{"formula": "the reaction Mo(N(CH3)2)4(g) + 8/3 AlH3(N(CH3)3)(g) → Mo(s) + 8/3 AlH2(N(CH3)2)(g) + 8/3 N(CH3)3(g) + HN(CH3)2(g) + 1/2 H2(g) + 1/6 N2(g) + 2/3 CH4(g)", "xc": "ωB97M-V with measured sublimation enthalpies", "remark": "this method missed its lab check", "ΔH_rxn(298 K) [eV]": -1.54}